| Crystal | Case | Theory | Remark | Result |
|---|---|---|---|---|
| H-terminated Ge(001)-(2×1) except at the reaction site | reaction SiH3Cl(g) → SiH2Cl* + H* (dissociative adsorption; SiH2Cl goes to the Ge atom and H to the Sn atom) at the two atoms of one dimer (bare Ge and bare Sn), 2.56 nm² cell | transition-state theory on RPBE//r2SCAN+rVV10 | r2SCAN+rVV10 missed its lab check on barriers | common logarithm of the barrier-crossing frequency per free site, in s⁻¹, from the gas at 1 Torr and 300 °C -6.8; common logarithm of the barrier-crossing frequency per free site, in s⁻¹, from the gas at 1 Torr and 400 °C -5.5; common logarithm of the barrier-crossing frequency per free site, in s⁻¹, from the gas at 1 Torr and 500 °C -4.5 |
| (111)A-oriented InP with a clean 2×2 surface | reaction SiH4(g) → SiH3* + H* (dissociative adsorption; SiH3 goes to the P atom and H to the In atom) at two bonded surface atoms (bare In and bare P), 1.80 nm² cell | transition-state theory on rev-vdW-DF2//r2SCAN+rVV10 | r2SCAN+rVV10 missed its lab check on barriers | common logarithm of the barrier-crossing frequency per free site, in s⁻¹, from the gas at 1 Torr and 400 °C -3.7; common logarithm of the barrier-crossing frequency per free site, in s⁻¹, from the gas at 1 Torr and 550 °C -2.4; common logarithm of the barrier-crossing frequency per free site, in s⁻¹, from the gas at 1 Torr and 700 °C -1.5 |
| clean 2×1-reconstructed Si(001) | reaction GeH3SiH3(g) → GeH2SiH3* + H* (dissociative adsorption) at neighbouring atoms of two dimers in one row (bare Si and bare Si), 2.36 nm² cell | transition-state theory on RPBE//r2SCAN+rVV10 | r2SCAN+rVV10 missed its lab check on barriers | common logarithm of the reaction rate in s⁻¹ per open site under 1 Torr of reactant gas at 400 °C -1.7; common logarithm of the reaction rate in s⁻¹ per open site under 1 Torr of reactant gas at 600 °C -1.1; common logarithm of the reaction rate in s⁻¹ per open site under 1 Torr of reactant gas at 800 °C -0.7; common logarithm of the reaction rate in s⁻¹ per open site under 1 Torr of reactant gas at 1000 °C -0.4 |
| zinc blende ZnS(110), unpassivated | etch step COF2(g) → COF (on 1 S) + F (on 1 Zn) (COF2 breaking its C-F bond), 1.22 nm² cell | transition-state theory on RPBE//r2SCAN+rVV10 | not checked against measurements; a lower path may exist | log10 of the gas-surface reaction rate per open site in s⁻¹ at 1 Torr and 25 °C, gas phase as the initial state -19.8; log10 of the gas-surface reaction rate per open site in s⁻¹ at 1 Torr and 250 °C, gas phase as the initial state -10.9; log10 of the gas-surface reaction rate per open site in s⁻¹ at 1 Torr and 600 °C, gas phase as the initial state -5.9 |
| Ag (111) surface, no adsorbates | etch step CHF3(g) → CHF2 (on 1 Ag) + F (on 3 Ag) (CHF3 breaking its C-F bond), 1.15 nm² cell | transition-state theory on RPBE//r2SCAN+rVV10 | not checked against measurements | log10 of the gas-surface reaction rate per open site in s⁻¹ at 1 Torr and 25 °C, gas phase as the initial state -33.5; log10 of the gas-surface reaction rate per open site in s⁻¹ at 1 Torr and 250 °C, gas phase as the initial state -17.4; log10 of the gas-surface reaction rate per open site in s⁻¹ at 1 Torr and 600 °C, gas phase as the initial state -8.6 |
| Si₀.₅Ge₀.₅(100) 2×1 with a single F bonded to each dimer atom | etch step F2(g) → F (on a further Ge) + F (on a further Si), with the surface's Ge-Si parted (the first reaction of F2 near the Si-Ge back bond of (*Ge)SiF3; once the site has reacted with 2 F2), near the site: one Ge atom starts bonded to Si at 2.36, Ge at 2.43, Ge at 2.44, Ge at 2.45 Å, 1.22 nm² cell | transition-state theory on HSE06-D3(BJ)//r2SCAN+rVV10 | r2SCAN+rVV10 missed its lab check on barriers; another bond may react more easily; one random arrangement of the alloy; the saddle may be that of another motion | log10 of the gas-surface reaction rate per open site in s⁻¹ at 1 Torr and 25 °C, gas phase as the initial state 1.5; log10 of the gas-surface reaction rate per open site in s⁻¹ at 1 Torr and 250 °C, gas phase as the initial state 2.3; log10 of the gas-surface reaction rate per open site in s⁻¹ at 1 Torr and 600 °C, gas phase as the initial state 2.9 |
| clean (110) surface of GaSb | reaction H2Se(g) → SeH* + H* (dissociative adsorption; SeH goes to the Ga atom and H to the Sb atom) at two bonded surface atoms (bare Ga and bare Sb), 1.58 nm² cell | transition-state theory on r2SCAN+rVV10 | this method missed its lab check on barriers | common logarithm of the barrier-crossing frequency per free site, in s⁻¹, from the gas at 1 Torr and 400 °C 2.0; common logarithm of the barrier-crossing frequency per free site, in s⁻¹, from the gas at 1 Torr and 550 °C 2.1; common logarithm of the barrier-crossing frequency per free site, in s⁻¹, from the gas at 1 Torr and 700 °C 2.2; base-10 logarithm of the rate constant (s⁻¹) at 400 °C, with the adsorbed state as the initial state 7.0; base-10 logarithm of the rate constant (s⁻¹) at 550 °C, with the adsorbed state as the initial state 8.1; base-10 logarithm of the rate constant (s⁻¹) at 700 °C, with the adsorbed state as the initial state 8.8 |
| a-SiO₂ surface with OH coverage of 4.1 nm⁻² | etch step (*O)3SiF + CF4(g) → (*O)2SiF2 + *OCF3 (CF4 breaking the Si-O back bond), at the Si that starts bonded to F at 1.58, O at 1.60, O at 1.61 and O at 1.63 Å, whose 1.63 Å bond breaks, 1.45 nm² cell | transition-state theory on rev-vdW-DF2//r2SCAN+rVV10 | r2SCAN+rVV10 missed its lab check on barriers; one patch of a glass that a learned potential made; one site of one small amorphous model; the reference surface relaxed to a lower form; the surface is metastable, as it has a lower form | log10 of the elementary-step rate per free surface site in s⁻¹ from the gas at p = 1 Torr and T = 25 °C -42.7; log10 of the elementary-step rate per free surface site in s⁻¹ from the gas at p = 1 Torr and T = 250 °C -23.4; log10 of the elementary-step rate per free surface site in s⁻¹ from the gas at p = 1 Torr and T = 600 °C -12.9; log10 of the forward rate constant (s⁻¹) at 25 °C, starting from the adsorbed reactant -36.7; log10 of the forward rate constant (s⁻¹) at 250 °C, starting from the adsorbed reactant -15.9; log10 of the forward rate constant (s⁻¹) at 600 °C, starting from the adsorbed reactant -4.7 |